Simulation summary

Q: What does MACE-MPA-0 (machine-learned potential) give for a rhombohedral Ni₃Cu₂Ge₂(0001) slab (R3̄m, No. 166) (12.3 Å thick)?
A: The surface formation energy is 1.18 J m-2.

Q: What does MACE-MPA-0 (machine-learned potential) give for the (101) surface of SrNi2Si2 (I4/mmm) (7.5 Å film)?
A: The surface formation energy is 1.02 J m-2.

Task: estimate the r2SCAN result for a tetragonal RuU₂C₂(001) slab (I4/mmm, No. 139) (18.5 Å thick) (remark: doubtful).
Answer: surface formation energy 1.90 J m-2

Q: What does PBEsol give for a rhombohedral Co₉Nb₂Ta(0001) slab (R3̄m, No. 166) (6.2 Å thick)?
A: The surface formation energy is 2.93 J m-2.

Task: estimate the r2SCAN result for an orthorhombic SnTi₅(100) slab (Cmmm, No. 65) (6.0 Å thick).
Answer: surface formation energy 1.82 J m-2

Q: What does PBEsol give for the (010) surface of ScCoTiSi2 (C2/m) (7.7 Å film)?
A: The surface formation energy is 2.40 J m-2.

Task: estimate the HSE06 result for a tetragonal CuScOS(100) slab (P4/nmm, No. 129) (10.8 Å thick) (remark: doubtful: the cells may differ in a second way, such as a distortion that only some of them made, so their differences needn't come from the stated change).
Answer: surface formation energy 0.61 J m-2

Q: What does HSE06 give for a tetragonal PdRu₄Si₅(110) slab (P4/mmm, No. 123) (8.3 Å thick) (remark: doubtful: it includes the strain energy of another functional's geometry)?
A: The surface formation energy is 1.54 J m-2.

Task: estimate the PBEsol result for a monoclinic CuFrAs(110) slab (C2/m, No. 12) (11.9 Å thick).
Answer: surface formation energy 0.62 J m-2

Task: estimate the HSE06 result for a tetragonal InZnAu₄Sr(100) slab (I4̄m2, No. 119) (7.1 Å thick) (remark: doubtful: it includes the strain energy of another functional's geometry).
Answer: surface formation energy 0.76 J m-2

Q: What does r2SCAN give for the (110) surface of CoPt4 (I4/m) (4.3 Å film) (remark: doubtful: it includes the strain energy of another functional's geometry)?
A: The surface formation energy is 2.25 J m-2.

Q: What does PET-OMat-S (machine-learned potential) give for a monoclinic AlBiTe₃(110) slab (P2₁/m, No. 11) (11.1 Å thick)?
A: The surface formation energy is 0.16 J m-2.

Q: What does HSE06 give for the (11-20) surface of Hf3NbAl2C2 (P3m1) (8.0 Å film) (remark: doubtful: it includes the strain energy of another functional's geometry)?
A: The surface formation energy is 2.53 J m-2.

Task: estimate the PET-MAD-S 1.6 (machine-learned potential) result for the (10-10) surface of TaMo2N3 (P-31m) (4.3 Å film).
Answer: surface formation energy 2.87 J m-2

Q: What does PBEsol give for the (10-10) surface of FeCo5 (P-3m1) (10.2 Å film) (remark: doubtful: the cells may differ in a second way, such as a distortion that only some of them made, so their differences needn't come from the stated change)?
A: The surface formation energy is 2.74 J m-2.

Q: What does r2SCAN give for a tetragonal SnAlZn₂Ba(100) slab (I4mm, No. 107) (4.6 Å thick)?
A: The surface formation energy is 0.77 J m-2.

Q: What does PET-OMat-S (machine-learned potential) give for the (100) surface of TmZnSn2 (P4/nmm) (4.4 Å film)?
A: The surface formation energy is 0.82 J m-2.

Task: estimate the SevenNet-l3i5 (machine-learned potential) result for a rhombohedral Fe₄Mn(0001) slab (R3̄m, No. 166) (12.1 Å thick).
Answer: surface formation energy 2.42 J m-2

Q: What does PBEsol give for a tetragonal Zr₃Hf₂C₂N₃(110) slab (I4/mmm, No. 139) (6.9 Å thick)?
A: The surface formation energy is 1.73 J m-2.

Q: What does r2SCAN+D3(BJ)-ATM give for a tetragonal Al₂Cu₄Ag(100) slab (I4/mmm, No. 139) (6.0 Å thick) (remark: doubtful: it includes the strain energy of another functional's geometry)?
A: The surface formation energy is 1.86 J m-2.

Q: What does HSE06 give for an orthorhombic AgAu₄Pt(010) slab (Cmc2₁, No. 36) (22.1 Å thick) (remark: doubtful: it includes the strain energy of another functional's geometry)?
A: The surface formation energy is 1.05 J m-2.

Q: What does PBEsol give for a rhombohedral Zn₅Se₃Te₂(112̄0) slab (R3m, No. 160) (6.2 Å thick)?
A: The surface formation energy is 0.36 J m-2.

Task: estimate the LDA result for an orthorhombic calcium titanate(001) slab (Pnma, No. 62) (5.3 Å thick) (remark: doubtful: it includes the strain energy of another functional's geometry).
Answer: surface formation energy 1.27 J m-2

Q: What does r2SCAN give for an orthorhombic AuBa(100) slab (Pnma, No. 62) (16.5 Å thick)?
A: The surface formation energy is 0.60 J m-2.